First-principles data

GGA-PBE gives vanadium on the Si site (site 1 of 2) in monoclinic GeSi2N4 (space group Cc, no. 9) (1 in 8) a net spin moment of the cell of 1 μB.

PBE+D3(BJ) gives neutral antisite Te on the Sb sublattice (Te(Sb)) in a sheet of BiSbTe3 (20-atom cell) (remark: doubtful) a net spin moment of the cell of 0.333 μB and a largest spin moment on one atom of 0.117 μB.

GGA-PBE predicts that a neutral native Zr interstitial (Zr(i)) in orthorhombic ZrHfO3S (space group Pmm2, no. 25) (24-atom cell) has a net spin moment of the cell of 0.024 μB and a largest spin moment on one atom of 0.008 μB.

LDA gives a neutral Li vacancy (14-fold site) in alpha-LiH2N (space group I-4) (32-atom cell) a net spin moment of the cell of 1 μB and a largest spin moment on one atom of 0.096 μB.

GGA-PBE predicts that a neutral Sn vacancy defect (Vac(Sn)) in cubic spinel SnCd2O4 (28-atom cell) has a net spin moment of the cell of 4 μB and a largest spin moment on one atom of 0.795 μB.

GGA-PBEsol gives Ga on the Si site (Ga(Si)) in alpha-quartz SiO2 (11.1% Ga) a net spin moment of the cell of 1 μB and a largest spin moment on one atom of 0.144 μB.

GGA-PBEsol predicts that a neutral Na vacancy defect (Vac(Na)) in monoclinic NaCs2AsO4 (space group P21/m, no. 11) (32-atom cell) has a net spin moment of the cell of 1 μB and a largest spin moment on one atom of 0.115 μB.

PBE+D3(BJ) gives a neutral Si vacancy defect (Vac(Si)) in β-Si3N4 (space group P63/m, no. 176) (28-atom cell) a net spin moment of the cell of 4 μB and a largest spin moment on one atom of 0.995 μB.